First-principles data

Within vdW-DF, HfSn2SSe5 [P3m1] (remark: doubtful: it includes the strain energy of another functional's geometry) is found to have an energy of formation of -0.70 eV/atom.
RhPt8 [I4/mmm] ([001] axis strained uniaxially by +1.5%) was studied in DFT (r2SCAN), where its mean transverse strain equals -0.590 %.
Within DFT (r2SCAN), Ba2IrO4 [I4/mmm] (+1% biaxial strain in the (001) plane) is found to have a strain normal to the (001) plane of -0.601 %.
Al4P3Bi [I-42m] was studied in PET-OMAD-S (machine-learned potential), where its volume equals 22.7 Å³/atom.
Within DFT (r2SCAN), TaTiCo10 [Pmmm] (remark: doubtful) is found to have a density of 9.795 g/cm³, a mean distance to the nearest neighbour of 2.450 Å, a lattice constant a of 3.525 Å, a lattice constant b of 3.574 Å, a lattice constant c of 11.01 Å and a mean distance from the Co site to its 12 nearest neighbours of 2.531 Å.
ordered MgHfPt2Sb0.5As1.5 [C2] was studied in SevenNet-l3i5 (machine-learned potential), where its energy of formation equals -0.84 eV/atom.
chalcopyrite CuAlTe2 ([100] axis strained uniaxially by -1.6%) was studied in PET-OMat-S (machine-learned potential), where its volume equals 27.9 Å³/atom.
Ba2CaUO6 [Fm-3m] was studied in LAK, where its calculated smallest direct gap equals 2.620 eV.